First-principles data

compound & system & theory & remark & arsenic-75 hyperfine tensor eigenvalue with the smallest absolute value [MHz] & intermediate-magnitude principal value of the ⁷⁵As hyperfine tensor [MHz] & largest-magnitude principal value of the ⁷⁵As hyperfine tensor [MHz] \\
\hline
GaAs & arsenic-on-gallium antisite defect complexed with a gallium vacancy (As(Ga)–V(Ga)), charge -2, spin 1/2, about Cs symmetry, nucleus: As with 2 Ga at 2.47 Å and 1 As at 2.50 Å, 4.36 Å from the atom with the most spin & HSE06 & the isotropic part lacks core polarization; in a test radical the isotropic part was over 25% off the all-electron value & 42.0 & -86.4 & -89.3 \\